First-principles data

Hg3CdTe2S2 (space group C2) / r2SCAN+rVV10 / heat of formation -0.28 eV atom⁻¹
Sr4As2O (space group P4/nmm) / r2SCAN / volume 28.9 Å³ per atom
tetragonal intermetallic FePd₃ (space group I4/mmm) / r2SCAN / calculated density 10.82 g/cm^3 / signed distance to the hull of all other phases (positive above) 6 meV per atom / cohesive energy per atom 4.39 eV atom⁻¹ / total density of states (TDOS) at EF 0.46 per eV per atom
orthorhombic CeTe₂O₆ (space group Pbcn) / r2SCAN / calculated density 5.98 g/cm^3 / signed distance to the hull of all other phases (positive above) 68 meV per atom / cohesive energy per atom 4.72 eV atom⁻¹
cubic intermetallic Lu₂AgZn(100) (space group Fm3̄m) / r2SCAN / surface energy γ 1.48 J m⁻²
monoclinic Sr₆TiSi₅O₁₈ (space group C2) / r2SCAN+rVV10 / bulk modulus B0 80 GPa
rhombohedral Pd₃PtAl₃Ge (palladium platinum aluminum germanide) (space group R3), (101̄1) face / r2SCAN / E_ads(H) from r2SCAN -0.25 eV / E_ads(S) from r2SCAN -1.19 eV / E_ads(H) − E_ads(S) (r2SCAN) 0.94 eV
tetragonal intermetallic Fe₂Co₃Al (space group P4/nmm) / r2SCAN / calculated density 7.66 g/cm^3 / signed distance to the hull of all other phases (positive above) -5 meV per atom / cohesive energy per atom 4.86 eV atom⁻¹ / total density of states (TDOS) at EF 0.16 per eV per atom
tetragonal zinc tin diphosphide (space group P4̄m2) / r2SCAN / heat of formation -0.27 eV atom⁻¹ [observed: ZnSnP2 (I-42d): formation enthalpy = -86.6 kJ/mol]
rhombohedral LiAg₂GaAl₂O₆ (space group R3̄m) / r2SCAN / magnetization M 0.00 μB per atom
tetragonal CsRu₄Si₂As₂(001) (space group P4/mmm) / r2SCAN / surface energy γ 0.32 J m⁻²
triclinic AlGeO₂(AsO₄) (space group P1), interstitial F / r2SCAN, against HSE06's band edges / donor ionization energy 4.20 eV
tetragonal CaY₆ThCON₆ (space group P4/mmm) / r2SCAN+rVV10 / heat of formation -1.94 eV atom⁻¹
tetragonal HgCdO₂ (mercury cadmium oxide) (space group P4₁22) / HSE06 / magnetization M 0.00 μB per atom
orthorhombic MgBe₂SeS₂ (space group Imm2) / HSE06 / computed energy band gap 3.09 eV
tetragonal Ag₂CuPSe₄ (space group I4̄) / HSE06+D3 / heat of formation -0.16 eV atom⁻¹
monoclinic Ba₂Zr₂TiO₈ (barium zirconium titanium oxide) (space group Cm) / the study of doping limits (r2SCAN, against HSE06's band edges) / VBM-referenced Fermi energy at the hole-doping limit 1.22 eV / depth of the n-type pinning level below the bottom of the conduction band -0.01 eV
trigonal Zr₂B₃Bi (space group P3̄m1) / r2SCAN+rVV10 / calculated density 8.03 g/cm^3 / signed distance to the hull of all other phases (positive above) 55 meV per atom / cohesive energy per atom 6.42 eV atom⁻¹ / total density of states (TDOS) at EF 0.22 per eV per atom
triclinic Y₁₃HfGe₇Se₇ (space group P1̄) / HSE06 / calculated density 5.84 g/cm^3 / signed distance to the hull of all other phases (positive above) 21 meV per atom
rhombohedral Li₃SiS (space group R3̄m) / r2SCAN / bulk modulus B0 47 GPa
Pr3Nd2Ge3 (space group P63/mcm) / r2SCAN (remark: 4f moments left out; the magnetic order is undecided) / maximum local magnetic moment 0.08 Bohr magnetons / saturation magnetisation μ_0M_s 0.04 T / spin polarization ratio at the Fermi energy (absolute value) 4 % / E(lowest non-FM order) − E(FM) 1 meV per magnetic atom
magnesium aluminium oxide spinel (space group Fd3̄m) / TASK / computed direct–fundamental bandgap difference (TASK) 0.01 eV
rhombohedral Ca₄Fe₁₄O₂₅ (calcium iron oxide) (space group R32), (101̄1) face / r2SCAN+U / surface energy γ 1.11 J m⁻²
rhombohedral BaHfP₂ (barium hafnium phosphide) (space group R3̄m) / r2SCAN / calculated density 6.38 g/cm^3 / signed distance to the hull of all other phases (positive above) 17 meV per atom / cohesive energy per atom 5.11 eV atom⁻¹ / total density of states (TDOS) at EF 0.12 per eV per atom